{"formula": "SrBr2", "sg": "No. 62", "xc": "WC", "remark": "doubtful: it includes the strain energy of another functional's geometry", "ΔHf [eV per atom]": -2.3, "measured": "SrBr2 (P4/n): formation enthalpy -717.6 kJ/mol (298 K)"}
{"formula": "Zn2SiO4", "sg": "No. 65", "xc": "DFT-r2SCAN", "remark": "doubtful", "harmonic mean of the directional hole effective masses [m_e]": 1.187}
{"formula": "Mn3BiI3", "sg": "No. 6", "xc": "DFT (LDA)", "remark": "not the ground state", "net magnetic moment μ [μ_B/atom]": 2.0}
{"formula": "Te4Sb3AsI4", "sg": "No. 8", "xc": "r²SCAN+D3(BJ)", "electron effective mass [m_e]": 0.30}
{"formula": "CuSi2P3", "sg": "No. 44", "case": "at 9 GPa", "xc": "DFT-PBEsol", "remark": "without LO-TO splitting", "highest phonon wavenumber at q = 0 (without LO–TO splitting) [cm⁻¹]": 566}
{"formula": "ordered Sc2Te0.5Se2.5", "sg": "No. 5", "xc": "DFT-PBEsol", "remark": "doubtful", "εs": 27}
{"formula": "Ta2WCO2", "sg": "No. 38", "xc": "DFT-HSE06", "density of states within about 0.2 eV of the Fermi energy [states/eV per atom]": 0.403}
{"formula": "Ba2Se3", "sg": "No. 109", "xc": "DFT-PBEsol", "volume per atom [Å³ per atom]": 31}
{"formula": "CuAlS2", "sg": "No. 115", "xc": "M11", "computed band gap Eg [eV]": 7.7, "measured": "CuAlS2 (chalcopyrite, I-42d): band gap 3.49 eV (direct)"}
{"formula": "HfTeH2", "sg": "No. 160", "xc": "TM", "harmonic mean of the directional hole effective masses [m_e]": 0.255}
{"formula": "NbRuO4", "sg": "No. 65", "xc": "DFT-r2SCAN", "remark": "doubtful: the cells may be in different spin or electronic states, so their differences needn't come from the stated change", "ΔHf [eV per atom]": -2.0}
{"formula": "K2RbSc3S6", "sg": "No. 8", "xc": "DFT-PBEsol", "remark": "without LO-TO splitting", "highest phonon wavenumber at q = 0 (without LO–TO splitting) [cm⁻¹]": 333}
{"formula": "Cs2HfCl4Br2", "sg": "No. 12", "case": "(100)-plane biaxial strain: +2%", "xc": "DFT-r2SCAN", "unit cell dimension a [Å]": 12.81, "unit cell dimension b [Å]": 7.580, "lattice constant c [Å]": 6.313, "crystal density [g/cm^3]": 4.043, "average distance from each atom to its closest neighbor [Å]": 2.772, "minimum distance from Br to its nearest neighbors [Å]": 2.626}
{"formula": "Ba2ZnO2Cl2", "sg": "No. 12", "xc": "SCAN+rVV10", "ΔHf [eV per atom]": -2.6}
{"formula": "ZrVN2", "sg": "No. 51", "xc": "DFT-PBEsol", "softest optical mode frequency at q = 0 (negative if unstable) [cm⁻¹]": 139.5}
{"formula": "MgYAuGa", "sg": "F-43m", "xc": "r²SCAN+SOC", "remark": "doubtful", "density of states within about 0.2 eV of the Fermi energy [states/eV per atom]": 0.317, "⟨vF⟩ [10⁵ m/s]": 8.667}